At the r2SCAN+rVV10 level, potassium hexachlororhenate (P4/mnc, tetragonal) shows a shortest Re–Cl distance of 2.36 Å and a shortest K–Cl distance of 3.26 Å.
According to r2SCAN, TaNb14Sn (P4/mmm) has an average volume per atom of 18.3 Å3/atom.
According to r2SCAN+U shifted to the HSE06 gap, Fe4O2(O3)(AsO4)3(O2)2 (Cmm2, orthorhombic) has a na(589 nm) of 1.76, a refractive index n along [010] at λ = 589 nm of 1.62 and a n (E ∥ c, λ = 589 nm) of 1.60.
According to r2SCAN, Hf4Ir3Pd (Pm, monoclinic) has a shortest Hf–Ir distance of 2.61 Å and a shortest Hf–Pd distance of 2.70 Å.
At the r2SCAN level, ScCo2Si4 (Pnma, orthorhombic) shows a R at λ = 450 nm of 49 %, a R at λ = 550 nm of 49 %, a R at λ = 633 nm of 49 % and a R at λ = 650 nm of 48 %.
At the r2SCAN level, Hf7Sb2As2 (Imm2, orthorhombic) shows a DOS at the Fermi level (SOC included) of 0.63 per eV per atom.
At the r2SCAN+rVV10 level, Ba3Zn2Sb2As2 (C2/m, monoclinic) shows a single-crystal elastic constant C46 of 4.4 GPa.
According to r2SCAN, Na2HfSeS2 (C2/m, monoclinic) has an average volume of sodium atoms by Bader partitioning of 9.2 Å³, an average volume of hafnium atoms by Bader partitioning of 12.7 Å³, an average volume of selenium atoms by Bader partitioning of 35.9 Å³ and an average volume of sulfur atoms by Bader partitioning of 32.1 Å³.